Computed values

With RPBE//rev-vdW-DF2, we obtain for CH3CH(CH3)O* → CH3C(CH3)O* + H* on Mo(110) (remark: not checked against measurements) a reaction energy at infinite separation of the adsorbed species of 0.21 eV. Calculations on the reaction [C2H3O2]* + WF6 → F* + [C2H3O2]WF5 at a full inhibitor layer of acetic acid (bound by AcOH + OH* → C2H3O2* + H2O; 3.4 per nm²) on a-SiO2 with an OH site density of 4.1 sites/nm² (1.45 nm² cell) with rev-vdW-DF2//r²SCAN+rVV10 (remark: not checked against measurements; one patch of a glass that a learned potential made; the slab has a lower form) yield a reaction energy from the separated reactants to the adsorbed products of -0.83 eV and a reaction energy between isolated reactants and isolated products of 0.05 eV.